{"formula": "gas-phase dissociative ionization e⁻ + ZrCp(NH2)3 → ZrCp(NH2)2⁺ + NH2 + 2 e⁻", "xc": "PBE0-D3(BJ)//ωB97X-D3(BJ)", "remark": "not checked against measurements", "thermochemical onset at 0 K [eV]": 9.46}
{"formula": "gas-phase reaction Ti(NiPr2)(OMe)3 → Ti(NHiPr)(OMe)3 + propene", "xc": "ωB97M-V//PBE0-D3(BJ)", "remark": "not checked against measurements", "reaction enthalpy change, ΔH_rxn (298 K) [kJ/mol]": 72.0, "ΔGr at 298 K and 1 bar [kJ/mol]": 17, "ΔGr at 500 K and 1 bar [kJ/mol]": -22, "ΔGr at 700 K and 1 bar [kJ/mol]": -61}
{"formula": "suspended 5-cation-layer-thick membrane cut parallel to the (110) plane of polar orthorhombic HfO2 (Pmn2_1)", "case": "indexed with a = 3.4 Å, b = 5.1 Å, c = 3.8 Å, 2 × (O → NH) per 47 Å² on each surface", "xc": "PBEsol on r²SCAN+rVV10 geometries", "remark": "not checked against measurements; sensitive to the arrangement of H", "unsigned vacuum potential jump ΔV_vac between opposite faces [eV]": 0.01}
{"formula": "aqueous [Y(C6H5O7)(H2O)5] complex", "case": "dodecahedral, singlet, ligand bound by 1 alcohol OH and 2 carboxyl O, protonated at coordinated alcohol O; ligand, in any protonation state: citrate", "xc": "B3LYP-D4/C-PCM with no outer waters", "O–H bond length for the most positively charged H [Å]": 0.970, "zero-point energy correction [kJ/mol]": 624.6, "yttrium coordination number (CN)": 8}
{"formula": "atomic Br adsorbed on Si-terminated Mo3Si(110)", "xc": "rev-vdW-DF2", "remark": "this method missed its lab check on binding energies", "harmonic-oscillator adsorption free energy at 10 Pa, 200 °C [eV]": -1.97, "harmonic-oscillator adsorption free energy at 10 Pa, 300 °C [eV]": -1.76, "harmonic-oscillator adsorption free energy at 10 Pa, 400 °C [eV]": -1.56}
{"formula": "amorphous InGaZnO4 of low density (5.53 g/cm³)", "case": "Ga atom (bonded to 4 O; to 5 O without the defect; 2.42 Å from the defect) at an O vacancy (charge +2; the missing O was bonded to 3 Ga and 1 Zn; nearest metals Ga at 2.1 Å, Zn at 2.3 Å, Ga at 2.4 Å, Ga at 2.4 Å and Ga at 3.1 Å)", "xc": "r2SCAN", "remark": "such values missed their lab check; a learned potential made the glass", "⁷¹Ga C_Q [MHz]": 13.0, "quadrupole asymmetry parameter η": 0.85}
{"formula": "gas-phase dissociative ionization e⁻ + ZrCp2Me → ZrCp2 + CH3⁺ + 2 e⁻", "xc": "PBE0-D3(BJ)//ωB97X-D3(BJ)", "remark": "not checked against measurements", "thermochemical onset at 0 K [eV]": 12.78}
{"formula": "copper substituted on the Al sublattice at the symmetric (101)[010] tilt grain boundary in θ-CuAl2", "case": "boundary loaded with 1.08 solute atoms per nm²", "xc": "PBEsol + Landauer transport", "remark": "the same calculation in r2SCAN missed its lab check on pure metals' clean boundaries; a lower structure of the clean boundary exists; may not be converged", "solute-induced increase in specific grain boundary resistance [fΩ m²]": -0.032, "RA product [fΩ m²]": 0.606, "1 − T̄ (T̄ = mean electron transmission probability) [%]": 38.0, "Landauer conductance divided by cross-sectional area [×10¹⁵ S/m²]": 0.6272}
{"formula": "aqueous cleavage of the Si-Si bond of SiH(OH)-SiH2 in the ring SiH(OH)(SiH2)3 (a cluster model of amorphous silicon) by HF2⁻", "case": "plus 3 explicit H2O, etchant conc. 1 M, proceeding associatively", "xc": "ωB97M-V/C-PCM//B3LYP-D4", "remark": "this method missed its lab check", "ΔG(separated reactants → reactant complex) at 25 °C [kJ/mol]": 22.5, "free energy of the Si–F bond-forming transition state TS1 relative to the isolated reactants at 25 °C [kJ/mol]": 46.6, "ΔG(INT1, adduct) at 25 °C relative to separated reactants [kJ/mol]": 23.6, "ΔG(TS2, Si–Si cleavage) vs. separated reactants at 25 °C [kJ/mol]": 24.7, "Gibbs energy of the 2nd intermediate with respect to the infinitely separated reactants at 25 °C (bond ruptured, new group attached to the centre) [kJ/mol]": -7.6, "G_rel of the 3rd TS (2 H transfers, T = 25 °C, separated reactants as reference) [kJ/mol]": 4.3}
{"formula": "bare Rh(111)", "case": "Si atom (bonded to N and 3 C; one of 2 alike) of intact adsorbed SiMe3(NHSiMe3), coverage 1.01 per nm²", "xc": "RPBE ΔSCF on r²SCAN+rVV10 geometries", "remark": "not checked against measurements; at best metastable, as a reacted form is lower", "core-level Si 2p3/2 binding-energy shift (relative to Si bonded to N and 3 C in gaseous SiMe3(NHSiMe3), after adding the adsorbate-free surface's work function) [eV]": -0.59}
{"formula": "p(2×1)-O/Mo(110) (0.5 ML, threefold hollow)", "case": "O atom (bonded to S) of intact adsorbed MeSO3H, adsorbed at a surface density of 0.89 × 10¹⁴ per cm²", "xc": "r²SCAN ΔSCF on r²SCAN+rVV10 geometries", "remark": "not checked against measurements; at best metastable, as a reacted form is lower", "core-level O 1s binding-energy shift (relative to O bonded to S in gaseous MeSO3H, after adding the adsorbate-free surface's work function) [eV]": -1.07, "initial-state part of the O 1s shift (relative to O bonded to S in gaseous MeSO3H, after adding the adsorbate-free surface's work function) [eV]": 0.68, "final-state (screening) part of the O 1s shift (relative to O bonded to S in gaseous MeSO3H, after adding the adsorbate-free surface's work function) [eV]": -1.75}
{"formula": "Si3N4 (amorphous)", "case": "one Ar atom", "xc": "transition-state theory on r²SCAN on r²SCAN+rVV10 geometries", "remark": "not checked against measurements; a learned potential made the glass; uncertain by an order of magnitude or more; a real film may be far more permeable; in some cells a lower path may be missing, or the gas only turns or shifts at the saddle, or counted from a lower form of the glass", "decadic logarithm of the gas permeability coefficient in mol/(m s Pa), low-concentration limit, 25 °C, median of 5 model cells": -142.6, "decadic logarithm of the gas permeability coefficient in mol/(m s Pa), low-concentration limit, 200 °C, median of 5 model cells": -95.2, "decadic logarithm of the gas permeability coefficient in mol/(m s Pa), low-concentration limit, 400 °C, median of 5 model cells": -71.2, "decadic logarithm of the gas permeability coefficient in mol/(m s Pa), low-concentration limit, 900 °C, median of 5 model cells": -47.0}
{"formula": "YAG (Al5O12Y3)", "sg": "Ia-3d", "case": "Ge on the Y site", "xc": "G₀W₀@r²SCAN + r²SCAN relaxation energies", "remark": "the host's gap may be too narrow; not converged with the cell's size; not checked against measurements", "(+1/-1) defect level above the top of the valence band [eV]": 3.67}
{"formula": "bare Cu(111)", "case": "reaction [C4H9S]* + AlMe3 → Me* + [C4H9S]AlMe2 (AlMe3 = trimethylaluminium) at a full inhibitor layer of butanethiol (bound by BuSH → C4H9S* + ½ H2; 6.1 per nm²), less one molecule per cell,, 1.48 nm² cell", "xc": "rev-vdW-DF2//r²SCAN+rVV10", "remark": "not checked against measurements", "TS energy relative to separated reactants [eV]": 0.88, "energy barrier with respect to the adsorbed state [eV]": 1.20, "energy of the adsorbed products relative to the separated reactants [eV]": 0.29, "reaction energy between isolated reactants and isolated products [eV]": 0.81}
{"formula": "Si", "xc": "HSE06", "onsite force constant Φii of the silicon atom along any direction [eV/Å²]": 14.3}
{"formula": "hydroxylated (001) face of monoclinic-phase ZrO2 bearing 7.5 bridging OH groups per square nanometer", "xc": "r²SCAN ΔSCF on r²SCAN+rVV10 geometries", "remark": "its lab check passed, but had no case like this", "O 1s core-electron binding energy (CEBE) in the slab interior at ~5 Å depth, referred to vacuum and anchored to one measured line [eV]": 535.02}